{"compound": "9R-RuBaO3", "system": "strontium incorporated on the barium sublattice (Sr_Ba) (site 2 of 2), 1 in 6", "method": "SevenNet-0 (machine-learned potential)", "energy of substitution [eV]": 0.26}
{"compound": "Mo2W3Ta3", "space_group": "Amm2, #38", "system": "niobium incorporated on the tantalum sublattice (Nb_Ta) (next to 2 Mo, 2 Ta and 4 W), 1 in 12", "method": "r2SCAN", "energy of substitution [eV]": 0.06}
{"compound": "TiTa2Si3C6", "space_group": "P3m1, #156", "system": "nitrogen incorporated on the carbon sublattice (N_C) (site 5 of 6), 1 in 18", "method": "LDA", "remark": "doubtful: it includes the strain energy of another functional's geometry", "energy of substitution [eV]": -2.72}
{"compound": "L10 MnPd", "space_group": "P4/mmm", "system": "Bi substituting for Mn, 1 in 16", "method": "PBEsol", "energy of substitution [eV]": 0.26}
{"compound": "CuSr2O2ClBr", "space_group": "I4mm, #107", "system": "lanthanum incorporated on the strontium sublattice (La_Sr) (site 1 of 2), 1 in 10", "method": "HSE06", "energy of substitution [eV]": -1.97}
{"compound": "PbO2", "space_group": "Pnma", "system": "Sn substituting for Pb, 1 in 8", "method": "OFR2", "remark": "doubtful: it includes the strain energy of another functional's geometry", "energy of substitution [eV]": -2.02}
{"compound": "NiWO4", "space_group": "P2/c", "system": "P substituting for Ni, 1 in 4", "method": "r2SCAN+rVV10", "remark": "not the ground state", "energy of substitution [eV]": 1.88}
{"compound": "K2MgC2O6", "space_group": "R-3m", "system": "B substituting for C, 1 in 8", "method": "PET-OMat-S (machine-learned potential)", "energy of substitution [eV]": -1.24}
{"compound": "τ-AlMn", "space_group": "P4/mmm, #123", "system": "iron incorporated on the manganese sublattice (Fe_Mn), 1 in 16", "method": "PBEsol", "remark": "doubtful: it relaxed to a cell whose proportions differ from the given one's by over 8%", "energy of substitution [eV]": -0.12}
{"compound": "V9Te8", "space_group": "P1, #1", "system": "molybdenum incorporated on the vanadium sublattice (Mo_V) (site 1 of 9), 1 in 18", "method": "PBEsol", "energy of substitution [eV]": 0.43}
{"compound": "TaVPd6", "space_group": "P4/mmm", "system": "Hf substituting for Ta, 1 in 4", "method": "r2SCAN", "energy of substitution [eV]": -1.62}
{"compound": "Zr3Pd4Ge2Si2", "space_group": "C2/m", "system": "As substituting for Si, 1 in 6", "method": "HSE06", "remark": "doubtful: it includes the strain energy of another functional's geometry", "energy of substitution [eV]": 0.47}
{"compound": "CuSr2O3", "space_group": "Immm, #71", "system": "silicon incorporated on the copper sublattice (Si_Cu), 1 in 5", "method": "HSE06", "remark": "doubtful: it includes the strain energy of another functional's geometry", "energy of substitution [eV]": -3.81}
{"compound": "Hg2CdS2Se", "space_group": "C2, #5", "system": "bromine incorporated on the selenium sublattice (Br_Se), 1 in 4", "method": "HSE06+D3(BJ)", "remark": "doubtful: it includes the strain energy of another functional's geometry", "energy of substitution [eV]": 0.65}
{"compound": "GaZnIr2", "space_group": "Fm-3m, #225", "system": "tin incorporated on the gallium sublattice (Sn_Ga), 1 in 8", "method": "HSE06", "energy of substitution [eV]": 0.67}
{"compound": "ZnNi2Mn", "space_group": "Fm-3m, #225", "system": "gold incorporated on the nickel sublattice (Au_Ni), 1 in 16", "method": "PBEsol", "energy of substitution [eV]": 0.58}
{"compound": "Y5Sb3", "space_group": "P63/mcm, #193", "system": "indium incorporated on the antimony sublattice (In_Sb), 1 in 12", "method": "HSE06", "remark": "doubtful: it includes the strain energy of another functional's geometry", "energy of substitution [eV]": 1.34}
{"compound": "chalcopyrite InCuTe2", "system": "strontium incorporated on the indium sublattice (Sr_In), 1 in 8", "method": "BEEF-vdW", "remark": "doubtful: it includes the strain energy of another functional's geometry", "energy of substitution [eV]": -1.41}
{"compound": "BC8 Si", "system": "substitutional germanium impurity (Ge_Si), 1 in 64", "method": "PBEsol", "energy of substitution [eV]": 0.17}
{"compound": "Ga4AuPd3Ca2", "space_group": "C222, #21", "system": "tin incorporated on the gallium sublattice (Sn_Ga) (site 2 of 3), 1 in 12", "method": "HSE06", "remark": "doubtful: it includes the strain energy of another functional's geometry", "energy of substitution [eV]": 0.20}
{"compound": "Ti2Mo2Rh", "space_group": "I4/mmm", "system": "Nb substituting for Mo, 1 in 10", "method": "r2SCAN", "energy of substitution [eV]": 0.17}
{"compound": "NiIrY2", "space_group": "Fm-3m, #225", "system": "zirconium incorporated on the yttrium sublattice (Zr_Y), 1 in 16", "method": "BEEF-vdW", "remark": "doubtful: it includes the strain energy of another functional's geometry", "energy of substitution [eV]": 0.08}
{"compound": "Pb4Se3Te", "space_group": "Imm2", "system": "In substituting for Pb (site 2 of 3), 1 in 16", "method": "PET-OMAD-S (machine-learned potential)", "energy of substitution [eV]": 0.23}
{"compound": "CdI2-type ZrTe2", "system": "ruthenium incorporated on the zirconium sublattice (Ru_Zr), 1 in 9", "method": "LDA", "remark": "doubtful: it includes the strain energy of another functional's geometry", "energy of substitution [eV]": 2.93}
{"compound": "YScHf2P4", "space_group": "P2/m", "system": "As substituting for P (next to 3 Hf, 1 Sc and 2 Y), 1 in 16", "method": "PBEsol", "energy of substitution [eV]": 0.51}
{"compound": "Ni5FeP", "space_group": "P4/mmm, #123", "system": "cobalt incorporated on the iron sublattice (Co_Fe), 1 in 4", "method": "PBEsol", "energy of substitution [eV]": 0.51}
{"compound": "IrLaSr", "space_group": "P21/m, #11", "system": "gold incorporated on the iridium sublattice (Au_Ir), 1 in 8", "method": "r2SCAN+SOC", "remark": "doubtful: it includes the strain energy of another functional's geometry", "energy of substitution [eV]": -0.59}
{"compound": "Al2O3", "space_group": "Pbcn, #60", "system": "antimony incorporated on the aluminum sublattice (Sb_Al), 1 in 16", "method": "PBEsol", "energy of substitution [eV]": 6.93}
{"compound": "LaPtBN", "space_group": "P4/nmm", "system": "Y substituting for La, 1 in 8", "method": "MACE-MPA-0 (machine-learned potential)", "energy of substitution [eV]": 0.19}
{"compound": "Sn7Ru5", "space_group": "I4mm, #107", "system": "silicon incorporated on the tin sublattice (Si_Sn) (site 3 of 3), 1 in 21", "method": "PET-OMAD-S (machine-learned potential)", "energy of substitution [eV]": -0.14}
{"compound": "Ga3Pt4Ba2Sb", "space_group": "C222, #21", "system": "zinc incorporated on the platinum sublattice (Zn_Pt) (site 1 of 3), 1 in 12", "method": "r2SCAN+SOC", "remark": "doubtful: it includes the strain energy of another functional's geometry", "energy of substitution [eV]": 1.09}
{"compound": "YB6", "space_group": "Pm-3m, #221", "system": "selenium incorporated on the boron sublattice (Se_B), 1 in 24", "method": "LDA", "remark": "doubtful: it includes the strain energy of another functional's geometry", "energy of substitution [eV]": 3.74}